DFT results

Task: estimate the HSE12s result for Ca substituting for Sr (next to 4 In and 3 Sn) in Sr2InSn (space group P21/m) (1 in 16).
Answer: mean density of states in a window of roughly ±0.4 eV centred on E$_{F}$ 0.442 states/eV per atom

Q: What does DFT (PBEsol) give for the Sc$_{4}$Pd$_{2}$AuIn(11-20) surface (space group R-3m) (film thickness 4.7 Å)?
A: The surface energy σ is 1.2 J/m².

Task: estimate the r²SCAN+rVV10 result for gallium at the carbon position in SiC$_{2}$N$_{4}$ (space group Pn-3m) (1/16 substitution).
Answer: total spin magnetic moment of the cell 1 μ_B and largest local spin magnetic moment μ$_{spin}$ 0.289 μ_B

Q: What does HSE06 hybrid DFT give for cobalt at the rhodium position in ScMnRh$_{2}$ (space group Fm-3m) (1/16 substitution)?
A: The mean density of states in a window of roughly ±0.4 eV centred on E$_{F}$ is 0.307 states/eV per atom, the spin polarization near the Fermi level is -18.72 %, the total spin magnetic moment of the cell is 39.75 μ_B and the largest local spin magnetic moment μ$_{spin}$ is 4.339 μ_B.

Task: estimate the HISS result for ZrFe$_{4}$Ge$_{2}$ (space group P4$_{2}$/mnm).
Answer: net magnetic moment μ 1.6 Bohr magnetons per atom

Q: What does r2SCAN meta-GGA give for Ru substituting for Ta (site 1 of 3) in HfZr2Ta3N6 (space group P3m1) (1 in 12)?
A: The unit-cell parameter a is 3.061 Å, the lattice parameter c is 16.56 Å and the ΔV/V (per-atom volumes) is 0.352 %.

Q: What does DFT-LDA give for the Ga$_{2}$Al$_{3}$As$_{4}$Sb(010) surface (space group Imm2) (film thickness 4.1 Å)?
A: The EA is 3.9 eV.

Task: estimate the DFT-LDA result for Br substituting for I in Cr2Se2ClI (space group Pmm2) (1 in 4).
Answer: theoretical energy of the lowest unoccupied state relative to the highest occupied state 0.023 eV

Q: What does HSE12s give for Si$_{5}$C (space group Cmc2$_{1}$) (remark: doubtful: the average over energy may be far from the value at the Fermi level itself, and can even change the other way)?
A: The mean density of states in a window of roughly ±0.4 eV centred on E$_{F}$ is 0.034 states/eV per atom.

Task: estimate the mBEEF result for Au substituting for Ir (site 1 of 2) in Ti2MnIr2NiAl2 (space group P-4m2) (1 in 8) (remark: doubtful: it includes the strain energy of another functional's geometry).
Answer: substitutional energy 1.3 eV

Q: What does r2SCAN meta-GGA give for a neutral nickel vacancy (site 4 of 5) in FeNi$_{14}$Si (space group P4/mmm) (32-atom supercell, referenced to the pure elements)?
A: The ΔE$_{f}$ is 1.3 eV.

Task: estimate the HSE06+D3(BJ) result for a neutral tellurium vacancy in Zr$_{2}$S$_{3}$Te (space group C2/m) (36-atom supercell, referenced to the pure elements) (remark: doubtful: it includes the strain energy of another functional's geometry).
Answer: ΔE$_{f}$ 3.0 eV